{"compound": "the gas-phase dissociative electron attachment e⁻ + MgH(OEt) → MgH⁻ + OEt", "method": "CCSD(T)//ωB97X-D3(BJ)", "remark": "not checked against measurements; a structure keeps a stray imaginary mode", "thermochemical threshold energy at 0 K [eV]": 3.41}
{"compound": "gas-phase dissociative electron attachment e⁻ + TiCl3(OtBu) → TiCl2(OtBu)⁻ + Cl", "method": "B2GP-PLYP-D3(BJ)//ωB97X-D3(BJ)", "remark": "not checked against measurements", "thermochemical threshold energy at 0 K [eV]": 3.01}
{"compound": "ionizing electron–Al(SH)2 collision producing Al(SH) + SH⁺ + 2e in the gas phase", "method": "PBE0-D3(BJ)//ωB97X-D3(BJ)", "remark": "not checked against measurements", "thermochemical threshold energy at 0 K [eV]": 12.77}
{"compound": "electron-attachment-induced C2H4 loss from gas-phase InF3(C2H4) giving InF3⁻", "method": "ωB97M-V//ωB97X-D3(BJ)", "remark": "not checked against measurements", "thermochemical threshold energy at 0 K [eV]": -1.70}
{"compound": "electron-induced heterolytic cleavage AlOI → AlI⁺ + O⁻ in the gas phase", "method": "r²SCAN-D4//ωB97X-D3(BJ)", "remark": "not checked against measurements", "thermochemical threshold energy at 0 K [eV]": 11.67}
{"compound": "gas-phase dissociative ionization e⁻ + CF3C≡CH → CF3CC⁺ (rearranged) + H + 2 e⁻", "system": "parent molecule: 3,3,3-trifluoropropyne", "method": "r²SCAN-D4//ωB97X-D3(BJ)", "thermochemical threshold energy at 0 K [eV]": 15.70}
{"compound": "dissociative electron capture by Hf(NH2)2 in the gas phase giving Hf(NH2) + NH2⁻", "method": "ωB97M-V//ωB97X-D3(BJ)", "remark": "not checked against measurements; the spin-orbit correction may lower a closed shell slightly too much", "thermochemical threshold energy at 0 K [eV]": 3.75}
{"compound": "electron-induced heterolytic cleavage TiOBr → TiO⁺ + Br⁻ in the gas phase", "method": "PBE0-D3(BJ)//ωB97X-D3(BJ)", "remark": "not checked against measurements", "thermochemical threshold energy at 0 K [eV]": 7.63}
{"compound": "dissociative electron ionisation of an isolated HfO(OH) molecule into HfO⁺, neutral OH and 2 outgoing electrons", "method": "ωB97M-V//ωB97X-D3(BJ)", "remark": "not checked against measurements", "thermochemical threshold energy at 0 K [eV]": 12.58}
{"compound": "electron-induced dipolar dissociation of gaseous GeH(OH)3 into GeH(OH)2⁺ and OH⁻", "method": "ωB97M-V//ωB97X-D3(BJ)", "remark": "not checked against measurements", "thermochemical threshold energy at 0 K [eV]": 10.20}
{"compound": "the gas-phase dissociative ionization e⁻ + NbOBr2 → NbOBr + Br⁺ + 2 e⁻", "method": "PBE0-D3(BJ)//ωB97X-D3(BJ)", "remark": "not checked against measurements", "thermochemical threshold energy at 0 K [eV]": 15.88}
{"compound": "process ScBr(g) + e⁻ → Sc⁺(g) + Br(g) + 2e⁻", "method": "B2GP-PLYP-D3(BJ)//ωB97X-D3(BJ)", "remark": "not checked against measurements; includes a large, rough spin-orbit shift; a ground state's spin is unsure", "thermochemical threshold energy at 0 K [eV]": 10.28}
{"compound": "electron-induced heterolytic cleavage AlCl3(AsH3) → AlCl2(AsH3)⁺ + Cl⁻ in the gas phase", "method": "CCSD(T)//ωB97X-D3(BJ)", "remark": "not checked against measurements", "thermochemical threshold energy at 0 K [eV]": 7.94}
{"compound": "gas-phase ion-pair formation e⁻ + InMe2F → InMeF⁺ + CH3⁻ + e⁻", "method": "CCSD(T)//ωB97X-D3(BJ)", "remark": "not checked against measurements", "thermochemical threshold energy at 0 K [eV]": 9.82}
{"compound": "gas-phase dissociative electron attachment e⁻ + HfCpH3 → HfCpH2 + H⁻", "method": "B2GP-PLYP-D3(BJ)//ωB97X-D3(BJ)", "remark": "not checked against measurements", "thermochemical threshold energy at 0 K [eV]": 2.79}
{"compound": "gas-phase dissociative electron attachment e⁻ + B(OiPr) → B⁻ + OiPr", "method": "ωB97M-V//ωB97X-D3(BJ)", "remark": "not checked against measurements", "thermochemical threshold energy at 0 K [eV]": 6.08}
{"compound": "gas-phase dissociative electron attachment e⁻ + MoCp2Me → MoCp2 + CH3⁻", "method": "r²SCAN-D4//ωB97X-D3(BJ)", "remark": "not checked against measurements", "thermochemical threshold energy at 0 K [eV]": 1.80}
{"compound": "gas-phase dissociative electron attachment e⁻ + In(SiMe3)Cl2 → In(SiMe3)Cl⁻ + Cl", "method": "B2GP-PLYP-D3(BJ)//ωB97X-D3(BJ)", "remark": "not checked against measurements", "thermochemical threshold energy at 0 K [eV]": 2.01}
{"compound": "electron-induced heterolytic cleavage ZnCl2(NH3) → ZnCl(NH3)⁺ + Cl⁻ in the gas phase", "method": "PBE0-D3(BJ)//ωB97X-D3(BJ)", "remark": "not checked against measurements", "thermochemical threshold energy at 0 K [eV]": 7.19}
{"compound": "gas-phase dipolar dissociation e⁻ + Ru(CO)4(OH2) → Ru(CO)4⁻ + H2O⁺ + e⁻", "method": "r²SCAN-D4//ωB97X-D3(BJ)", "remark": "not checked against measurements", "thermochemical threshold energy at 0 K [eV]": 10.61}
{"compound": "gas-phase dissociative ionization e⁻ + GaBr3(NCMe) → GaBr3 + MeCN⁺ + 2 e⁻", "system": "NCMe: acetonitrile", "method": "B2GP-PLYP-D3(BJ)//ωB97X-D3(BJ)", "remark": "not checked against measurements", "thermochemical threshold energy at 0 K [eV]": 12.95}
{"compound": "the gas-phase dissociative electron attachment e⁻ + AlCl3(NCMe) → AlCl3⁻ + MeCN", "system": "NCMe: acetonitrile", "method": "CCSD(T)//ωB97X-D3(BJ)", "remark": "not checked against measurements", "thermochemical threshold energy at 0 K [eV]": -0.10}
{"compound": "gas-phase dissociative electron attachment e⁻ + NEtMe2 → CH2NMe2 + CH3⁻", "system": "parent molecule: ethyldimethylamine", "method": "PBE0-D3(BJ)//ωB97X-D3(BJ)", "remark": "not checked against measurements", "thermochemical threshold energy at 0 K [eV]": 3.36}
{"compound": "gas-phase dissociative ionization e⁻ + MeN=CH2 → H2CN + CH3⁺ + 2 e⁻", "system": "parent molecule: N-methylmethanimine", "method": "PBE0-D3(BJ)//ωB97X-D3(BJ)", "thermochemical threshold energy at 0 K [eV]": 13.00}
{"compound": "the gas-phase dissociative ionization e⁻ + SiCl2(CO) → SiCl2⁺ + CO + 2 e⁻", "method": "PBE0-D3(BJ)//ωB97X-D3(BJ)", "remark": "not checked against measurements", "thermochemical threshold energy at 0 K [eV]": 9.57}
{"compound": "gas-phase electron-impact dissociative ionization Hf(GeH3)Cl3 + e⁻ → Cl⁺ + Hf(GeH3)Cl2 + 2e⁻", "method": "B2GP-PLYP-D3(BJ)//ωB97X-D3(BJ)", "remark": "not checked against measurements", "thermochemical threshold energy at 0 K [eV]": 18.35}
{"compound": "gas-phase dissociative electron attachment e⁻ + AlMe2(NCO) → AlMe(NCO)⁻ + CH3", "method": "CCSD(T)//ωB97X-D3(BJ)", "remark": "not checked against measurements", "thermochemical threshold energy at 0 K [eV]": 1.92}
{"compound": "gas-phase ion-pair formation e⁻ + SiBr(NMe2)2 → Si(NMe2)2⁺ + Br⁻ + e⁻", "method": "B2GP-PLYP-D3(BJ)//ωB97X-D3(BJ)", "remark": "not checked against measurements", "thermochemical threshold energy at 0 K [eV]": 6.38}
{"compound": "gas-phase dissociative electron attachment e⁻ + Ru(Me-amd)2(CO)2 → Ru(Me-amd)(CO)2 + Me-amd⁻", "system": "Me-amd: N,N'-dimethylacetamidinato", "method": "PBE0-D3(BJ)//ωB97X-D3(BJ)", "remark": "not checked against measurements", "thermochemical threshold energy at 0 K [eV]": 1.39}
{"compound": "the gas-phase dissociative electron attachment e⁻ + PMe3 → PMe2 + CH3⁻", "method": "r²SCAN-D4//ωB97X-D3(BJ)", "remark": "not checked against measurements", "thermochemical threshold energy at 0 K [eV]": 2.95}
{"compound": "the gas-phase dissociative ionization e⁻ + SiCl2(OEt) → SiCl(OEt)⁺ + Cl + 2 e⁻", "method": "ωB97M-V//ωB97X-D3(BJ)", "remark": "not checked against measurements", "thermochemical threshold energy at 0 K [eV]": 11.58}
{"compound": "gas-phase dissociative ionization e⁻ + AlF3(OMe2) → AlF2(OMe2)⁺ + F + 2 e⁻", "method": "r²SCAN-D4//ωB97X-D3(BJ)", "remark": "not checked against measurements", "thermochemical threshold energy at 0 K [eV]": 13.14}